Formula; Method; Proportion of the predominant facets [%]; Average work function [eV]; Facet-to-facet variation in work function [meV]
PtAl2 (C1) at aluminum richness 0; Quantum ESPRESSO (PBE, unrelaxed); 55.2; 4.27; 249